Within HSE06 ΔSCF, an O atom (bonded to 1 Si at 1.67 Å and 2 Hf at 2.11 to 2.27 Å; 4.7 Å from the defect's centre; 0.4 Å into the amorphous SiO2 from the SiO2/HfO2 interface nearest the channel's upper face) at an O vacancy (charge +2; 0.5 Å into the amorphous SiO2 from the SiO2/HfO2 interface nearest the channel's upper face) in a stack of HfO$_{2}$/SiO$_{2}$ (IL)/Si(001) (remark: atoms' shifts narrowly missed their lab check; one small model of the interface; includes a wider rearrangement of the stack; the defect has rebonded away from its first site; a final state kept from drawing electrons into an empty level; not converged with the cell's size) is found to have an O 1s core-electron binding energy (CEBE) minus its mean inside the amorphous SiO$_{2}$ on the channel's top face without the defect of 0.08 eV.